half-Heusler lithium zinc phosphide by PBE0 -> calculated band gap 2.55 eV; vs expt.: band gap = 2.04 eV (direct)